DFT results

Mn2Fe2Pt5Ni7 (space group P2, #3) by DFT-r2SCAN → volume per atom 12.8 Å³ per atom
CuAu-type NaBi by SevenNet-l3i5 (machine-learned potential) → volume per atom 29.1 Å³ per atom